Simulation summary

We ran hybrid DFT (HSE06) on Ga4SbAsP2 [I-4] and found that its ΔEf is -0.40 eV/atom.
When Ta3W2NiSi3 [Amm2] is calculated with DFT (r2SCAN), the ΔEf is -0.51 eV/atom.
We ran rev-vdW-DF2 on LiAl(CN2)2 [C2/m] and found that its ΔEf is -0.60 eV/atom.
We ran hybrid DFT (HSE06) on the cesium barium tantalum oxide CsBa2Ta3O10 [P4/mmm] and found that its ΔEf is -2.99 eV/atom.